Simulation summary

When an O atom (bonded to 2 In and 1 Ga; 2.95 Å from the defect) at interstitial H (charge -1; as H on metal; nearest metals In at 1.8 Å, In at 2.7 Å, Zn at 2.8 Å, Zn at 2.9 Å and Zn at 3.5 Å) in a-InGaZnO (In:Ga:Zn = 2:1:1) is calculated with r²SCAN (remark: such values missed their lab check; a learned potential made the glass; usually not the lowest form at this charge), the ¹⁷O quadrupole coupling constant (C_Q) is 5.55 MHz and the asymmetry parameter of the nuclear quadrupole interaction is 0.21. We ran RPBE on substitutional scandium (Sc_Fe) in bcc Fe (remark: this method missed its lab check) and found that its one third of the trace of the isotropic elastic dipole tensor, Tr(P)/3 (positive if the defect expands the lattice) is 8.8 eV. We ran r²SCAN on Zn impurity at the Σ27 (115)/[1-10] symmetric tilt grain boundary in fcc Cu (substitutional at Cu site, 3.01 solute atoms/nm²) (remark: may depend on the cell's size) and found that its shortest Zn–Zn interatomic distance is 2.53 Å, its nearest-neighbor Zn-Cu distance (shortest) is 2.57 Å, its net Bader charge of the Zn solute atom is 0.21 e and its expansion normal to the boundary relative to the clean boundary is 0.05 Å. We ran PBEsol on CoAl in Pm-3m (in tension along [211], other stresses relaxed) and found that its true stress σ at a tensile strain of 1% is 2.95 GPa, its true stress σ at a tensile strain of 2.5% is 6.80 GPa, its true stress σ at a tensile strain of 5% is 12.1 GPa, its true stress σ at a tensile strain of 7.5% is 16.2 GPa, its true stress σ at a tensile strain of 10% is 19.4 GPa and its true stress σ at a tensile strain of 12.5% is 21.8 GPa. When antipolar orthorhombic (Pbca) Hf0.5Zr0.5O2 with N on 1.56% of the anion sites and F on 1.56% of the anion sites (stress-free, one quasi-random Hf16Zr16O62NF cell) is calculated with r2SCAN+rVV10, the cell volume normalized per cation site is 33.35 Å^3. When the etch step (*NH)2(*O)Si(OH) + HF(g) + HF(g) → (*NH)2SiF(OH) + *OH + HF(g) (HF breaking the Si-O back bond, with a second HF as the proton's relay) on amorphous Si2N2O surface with 1.7 NH2/nm², 3.4 OH/nm² and 3.4 NH/nm² (reacting Si: initial d(Si-O) = 1.62, 1.66 Å, d(Si-N) = 1.70, 1.73 Å, 1.66 Å bond broken, 1.18 nm² supercell) is calculated with rev-vdW-DF2//r2SCAN+rVV10 (remark: r2SCAN+rVV10 missed its lab check on barriers; a higher saddle may lie on the way; a lower path may exist; its edge-sharing tetrahedra may be unusually reactive; one patch of a glass that a learned potential made; one site of one small amorphous model; the surface is metastable, as it has a lower form), the intrinsic activation barrier (referenced to the adsorbed reactants) is 2.61 eV, the transition state energy ETS referenced to the free reactants is 0.91 eV and the reverse barrier from the adsorbed products is 1.92 eV. When an O atom (neighbours Zn at 1.93 Å (which has 4 O), Zn at 1.94 Å (4 O), Zn at 2.01 Å (5 O), Zn at 2.18 Å (5 O)) in amorphous In-Zn mixed oxide with a molar In-to-Zn ratio of 1:5 (sample 2, generated by quenching, no defect introduced, smeared by 1 eV, energy axis anchored to the peak position measured for ZnO) is calculated with LAK with a full core hole on r2SCAN geometries (remark: such values missed their lab check; a learned potential made the glass), the O K-edge absorption onset at a cross section of 0.25 Mb is 531.81 eV, the O K-edge XAS centroid (528–548 eV) is 538.41 eV, the energy of the 1st of 3 peaks in the oxygen K-edge X-ray absorption spectrum is 533.9 eV, the O K-edge NEXAFS peak energy (2nd peak out of 3) is 536.1 eV and the photon energy at the 3rd of 3 O K-edge absorption maxima is 543.3 eV. When W_Mg-doped MgZnO2 (Pmc2_1, 3.12% of Mg sites, 6.6×10^20 cm^-3) (ordered alloy, periodic neutral dopants, undoped r2SCAN lattice, site symmetry m, no SOC) is calculated with LAK on r2SCAN geometries (remark: not checked against measurements; another form is close in energy, and other methods may prefer it), the mean energy of the majority-spin W d level in the conduction band relative to the VBM is 4.57 eV, the majority-spin conduction-band W d level, bottom relative to E_VBM is 4.40 eV, the upper edge of the majority-spin W d band in the conduction band, above the VBM is 4.72 eV, the majority-spin CB W d level occupation is 0.0 % and the W site-projected fraction of the majority-channel W d-like CB states is 64 %.